First-principles data

- rhombohedral cesium lanthanum double tungstate (R3̄, no. 148): r2SCAN meta-GGA (remark: without LO-TO splitting) top optical phonon 979 cm-1
- rhombohedral Li₆Ca₂CdO₆ (R3̄, no. 148): r2SCAN meta-GGA mean electron mass 0.59 m_e
- trigonal Ga₂GeSe₂ (P3m1, no. 156): r2SCAN meta-GGA hole mass in the heaviest direction 3.64 mₑ, holes' distance to the next band at their edge 0.00 eV, electrons' least distance to the next band, among the states near their edge 0.72 eV, holes' least distance to the next band, among the states near their edge 0.00 eV, mean electron mass within the layers in r2SCAN 0.13 mₑ
- Na2AlF5 (P4/mmm): r²SCAN+rVV10 density 2.70 g/cm³, cohesive energy 4.70 eV/atom